- SrPtSi (space group P2_13, No. 198): r2SCAN+rVV10 shear modulus 30 GPa, Young's modulus 82 GPa
- KBe6I13 (space group R-3, No. 148): r2SCAN+rVV10 shear modulus 6 GPa, Young's modulus 16 GPa
- Be2V2O7 (space group P-1, No. 2): r2SCAN+rVV10 shear modulus 57 GPa, Young's modulus 145 GPa
- CrZr2VN4 (space group R-3m): DFT-r2SCAN shear modulus 168 GPa, Young's modulus 410 GPa
- BaCuH (space group P6_3/mmc, No. 194): DFT-r2SCAN shear modulus 13 GPa, Young's modulus 35 GPa
- Ca5B3N6 (space group Im-3m, No. 229): r2SCAN+rVV10 shear modulus 46 GPa, Young's modulus 118 GPa
- ScCoGa (space group Pnma, No. 62): DFT-PBEsol shear modulus 42 GPa, Young's modulus 114 GPa
- AgHg4Cd6InTe6Se6 (space group P1, No. 1), non-spin-polarized: r2SCAN+rVV10 shear modulus 13.3 GPa, Young's modulus 36.5 GPa
- TaPd2 (space group Immm): DFT (LDA) shear modulus 92 GPa, Young's modulus 247 GPa
- TiO2 (space group C2/m): DFT-r2SCAN shear modulus 44 GPa, Young's modulus 115 GPa [observed: TiO2 (phase not stated): Young's modulus = 293 GPa; TiO2 (rutile, P42/mnm): shear modulus = 112.4 GPa (ultrasonic)]
- copper peroxide (space group Pnnm, No. 58): r2SCAN+U+rVV10 shear modulus 49 GPa, Young's modulus 131 GPa
- Hf12TlPbGe4C6 (space group P3, No. 143): DFT-r2SCAN shear modulus 91 GPa, Young's modulus 227 GPa
- Cs3SbO3 (space group P2_13, No. 198): r2SCAN+rVV10 shear modulus 8 GPa, Young's modulus 22 GPa
- ThSi (space group Cmcm): r2SCAN+rVV10 shear modulus 52 GPa, Young's modulus 132 GPa
- Cu5Sn4Bi2 (space group P-3m1, No. 164): r2SCAN+rVV10 shear modulus 28 GPa, Young's modulus 74 GPa
- Bi4TiSi2O12 (space group I-42d, No. 122): DFT-r2SCAN shear modulus 45 GPa, Young's modulus 106 GPa
- HgSn12Se24 (space group R-3, No. 148): r2SCAN+rVV10 shear modulus 14 GPa, Young's modulus 37 GPa
- NiZrTe2 (space group Pmna): DFT-r2SCAN shear modulus 14 GPa, Young's modulus 35 GPa
- Nb5Tl2Te2 (space group P4/nmm, No. 129): DFT-PBEsol shear modulus 24 GPa, Young's modulus 63 GPa
- Si2B2O7 (space group P2_1/c, No. 14): DFT-r2SCAN shear modulus 207 GPa, Young's modulus 496 GPa
- Ir4Si3As2Te3 (space group P-1, No. 2): r2SCAN+rVV10 shear modulus 104 GPa, Young's modulus 255 GPa
- Cs3Ga13As10 (space group Pm-3, No. 200): r2SCAN+rVV10 shear modulus 38 GPa, Young's modulus 94 GPa
- Y3Ru2ZnN (space group Fd-3m, No. 227): DFT-r2SCAN shear modulus 67 GPa, Young's modulus 170 GPa
- GdCd7Zn8AsTe7Se8 (space group R3m, No. 160): r2SCAN+rVV10 shear modulus 17 GPa, Young's modulus 46 GPa
- MgZnBe3Se3S2 (space group Cmc21): r2SCAN+rVV10 shear modulus 39 GPa, Young's modulus 99 GPa
- NiTi7O16 (space group P2_1/m, No. 11): DFT-r2SCAN shear modulus 65 GPa, Young's modulus 176 GPa
- In11CrW12O48 (space group Fmmm, No. 69): r2SCAN+U shear modulus 94 GPa, Young's modulus 246 GPa
- RbHf9N10 (space group P-6m2, No. 187): DFT-r2SCAN shear modulus 134 GPa, Young's modulus 333 GPa
- Hf2ZrAlC2 (space group P6_3/mmc, No. 194): DFT-r2SCAN shear modulus 126 GPa, Young's modulus 299 GPa
- ScTi2Mo2Ru2 (space group R-3m, No. 166): DFT-r2SCAN shear modulus 100 GPa, Young's modulus 258 GPa
- Hf6Ge7Se7 (space group I4/mmm): r2SCAN+rVV10 shear modulus 65 GPa, Young's modulus 160 GPa
- La5Pt2Bi3Sb2 (space group P-3m1, No. 164): r2SCAN+D4 shear modulus 33 GPa, Young's modulus 85 GPa